Task: estimate the GGA-PBE result for TaNbO4 (P21/c).
Answer: average of the 6 shortest interatomic distances from the Nb site 2.111 angstrom

Task: estimate the GGA-PBEsol result for monoclinic NbTaV2C4 (C2/m, No. 12).
Answer: average of the 6 shortest interatomic distances from the Nb site 2.194 angstrom